barium samarium platinum oxide (BaSm₂PtO₅) (P4/mbm), Sm-site Zr (ZrSm), in the growth limit that most favours this defect; r2SCAN with HSE06 band edges; formation energy with Fermi level at valence band top (charge +1) 0.28 eV; formation energy with Fermi level at valence band top (charge 0) 2.90 eV; formation energy with Fermi level at valence band top (charge -1) 6.62 eV; formation energy with Fermi level at valence band top (charge -2) 9.94 eV; formation energy with Fermi level at valence band top (charge -3) 13.26 eV
BaGe₂As₂ (P4₂mc), As-site Te (TeAs), in the growth limit that most favours this defect; r2SCAN+rVV10 with HSE06 band edges; formation energy with Fermi level in mid gap 1.49 eV
Co2MnGe (Fm-3m); r²SCAN; net moment 1.25 μB/atom; vs lab value: saturation moment per atom = 1.27 μB (low temperature compared to Tc, SQUID magnetometry)
Cr(SO4)F (C2/c), (11-1) surface, ending in O over S, O and 2 O; r2SCAN+U; moment within spheres of topmost atoms (Cr) 2.38 μB